First-principles data

Within r²SCAN, GaGe5NaNi34Zn23 [Amm2] is found to have a ρ of 8.78 g/cm^3, an energy above the convex hull of competing phases of 62 meV/atom, a cohesive energy of the solid of 3.56 eV/atom and a DOS at E_F of 0.44 per eV per atom. CuO6Sr3 [P2_1/c] was studied in r2SCAN+U+rVV10, where its ρ equals 4.86 g/cm^3 and its energy above the convex hull of competing phases equals 27 meV/atom. Within r²SCAN, Fe7Mn2Si3 [P-3m1] is found to have a ρ of 7.32 g/cm^3, an energy above the convex hull of competing phases of 82 meV/atom, a cohesive energy of the solid of 4.60 eV/atom and a DOS at E_F of 0.71 per eV per atom. Ba2Cu2Pt [Immm] was studied in r²SCAN, where its ρ equals 8.13 g/cm^3, its energy above the convex hull of competing phases equals 106 meV/atom, its cohesive energy of the solid equals 3.84 eV/atom and its DOS at E_F equals 0.54 per eV per atom. Hg2Rh2Sc [Cmmm] (no spin) was studied in r²SCAN, where its ρ equals 11.75 g/cm^3, its cohesive energy of the solid equals 3.57 eV/atom and its DOS at E_F equals 0.295 per eV per atom. Within r²SCAN, Be27PoS26 [R3m] is found to have a ρ of 2.64 g/cm^3, an energy above the convex hull of competing phases of 98 meV/atom and a cohesive energy of the solid of 4.44 eV/atom. OSb6Se2Sn9 [P1] was studied in r²SCAN, where its ρ equals 5.98 g/cm^3, its energy above the convex hull of competing phases equals 118 meV/atom, its cohesive energy of the solid equals 3.07 eV/atom and its DOS at E_F equals 0.22 per eV per atom. Within r2SCAN+rVV10, InLaS2 [P6_3/mmc] is found to have a ρ of 4.62 g/cm^3, an energy above the convex hull of competing phases of 150 meV/atom and a cohesive energy of the solid of 4.87 eV/atom.